Simulation summary

Q: What does r²SCAN give for an O vacancy with added 2 H near the interface of amorphous Al2O3 on β-Ga2O3(-201) (1.1 Å into the amorphous Al2O3 from interface 1) (remark: one site in one model; includes a wider rearrangement of the stack; not checked against measurements)?
A: The binding energy (positive if bound) relative to 2 separate atoms of interstitial H 5.3 Å into the amorphous Al2O3 (Fermi level at the CBM of β-Ga2O3) is -0.16 eV.